* RaEuAgS$_{3}$ in C2/m: r2SCAN+rVV10 DOS at the Fermi level 0.69 per eV per atom
* IrSnP in P2$_{1}$/c: r2SCAN DOS at the Fermi level 0.29 per eV per atom
* NbRuB in P$\bar{6}$2m: r2SCAN DOS at the Fermi level 0.55 per eV per atom
* PtCu$_{2}$Zn in Pmmn: r2SCAN DOS at the Fermi level 0.30 per eV per atom
* Ni$_{5}$Ir$_{2}$Zn in Fmm2: r2SCAN DOS at the Fermi level 1.12 per eV per atom
* NbMnSn4 in P6222: r2SCAN DOS at the Fermi level 0.49 per eV per atom
* Sr2MgAu3Ge4 in P-4m2: r2SCAN DOS at the Fermi level 0.33 per eV per atom
* MnCu$_{7}$Al$_{4}$ in P$\bar{1}$: r2SCAN DOS at the Fermi level 0.29 per eV per atom
* Hf3GeN2 in P63/mmc: r2SCAN DOS at the Fermi level 0.28 per eV per atom
* YPdPtIn in P$\bar{6}$m2: r2SCAN DOS at the Fermi level 0.57 per eV per atom
* ScZr$_{4}$ in Imma: r2SCAN DOS at the Fermi level 0.86 per eV per atom
* VAu6Zn in P4/mmm: r2SCAN DOS at the Fermi level 0.35 per eV per atom
* FeCo6 in R-3: r2SCAN DOS at the Fermi level 0.86 per eV per atom
* AcIr3Ge2 in P6/mmm: r2SCAN DOS at the Fermi level 0.22 per eV per atom
* Sr$_{4}$Al$_{3}$Si in Pmm2: r2SCAN DOS at the Fermi level 0.68 per eV per atom
* Sr3Ag4Si2 in C2/m: r2SCAN DOS at the Fermi level 0.42 per eV per atom
* Au2AsP2 in C2/m: r2SCAN DOS at the Fermi level 0.010 per eV per atom
* CaCo$_{2}$B$_{6}$ in Immm: r2SCAN DOS at the Fermi level 0.20 per eV per atom
* BaNiIn4 in Cmcm: r2SCAN DOS at the Fermi level 0.37 per eV per atom
* CoNiPd in C2/m: r2SCAN DOS at the Fermi level 0.77 per eV per atom
* Li$_{2}$PdH$_{5}$ in Cmcm: r2SCAN DOS at the Fermi level 0.040 per eV per atom
* AgCr$_{2}$S$_{4}$ in C2/m: r2SCAN DOS at the Fermi level 0.40 per eV per atom
* CaMgAgGa$_{2}$ in I$\bar{4}$m2: r2SCAN DOS at the Fermi level 0.50 per eV per atom
* NiIr$_{3}$Ga$_{3}$ in Cmmm: r2SCAN DOS at the Fermi level 0.46 per eV per atom
* NiPdZnIn in F$\bar{4}$3m: r2SCAN DOS at the Fermi level 0.43 per eV per atom
* Zr$_{5}$Ni$_{2}$Pt in I4/mcm: r2SCAN DOS at the Fermi level 1.09 per eV per atom
* Ba$_{2}$Pt$_{4}$In$_{3}$Sn in P$\bar{4}$m2: r2SCAN DOS at the Fermi level 0.50 per eV per atom
* Zr$_{2}$Ti$_{5}$Ni$_{2}$Zn in P4/mbm: r2SCAN DOS at the Fermi level 0.98 per eV per atom
* MnNi$_{6}$Pt$_{5}$ in Cmmm: r2SCAN DOS at the Fermi level 1.02 per eV per atom
* LaAu$_{2}$As$_{2}$ in I4/mmm: r2SCAN DOS at the Fermi level 0.41 per eV per atom
* Ti$_{3}$SnO in Cmcm: r2SCAN DOS at the Fermi level 0.69 per eV per atom
* La$_{2}$Pt$_{4}$Ga$_{5}$ in Fmmm: r2SCAN DOS at the Fermi level 0.31 per eV per atom